Calculated properties

We ran r2SCAN+rVV10 on a surface Ti atom (bonded to 7 Si, and to O of the adsorbate; 0.1 Å below the adsorbate-free surface's top heavy atom; one of 2 alike) beside reacted SO2 (split into 2 × O (on Si and Ti) and S (on Si and Ti)) on clean C54-TiSi2(001) slab (coverage = 0.64/nm2) (remark: the thin slab distorts; the surface is metastable, as it has a lower form; other products may be lower) and found that its minimum Ti–Si bond length is 2.53 angstrom, its longest Ti–Si bond length is 2.80 angstrom and its distance from surface Ti to the bonded O atom of the adsorbate is 2.16 angstrom.